First-principles data

According to LDA, Ti2VC2Si in P-6m2 has a computed E$_{g}$ of 0.0 eV.
At the B3PW91 level, BeHg2ZnTe4 in R3m (+2.4% biaxial strain in the (10-10) plane) shows a computed E$_{g}$ of 0.8 eV.
At the HSE level, Ru$_{2}$AgCu$_{3}$ in No. 38 shows a computed E$_{g}$ of 0.0 eV.
According to DD-RSH-CAM, ZnSiN2 in I-42d (+2.4% biaxial strain in the (001) plane) has a computed E$_{g}$ of 5.2 eV.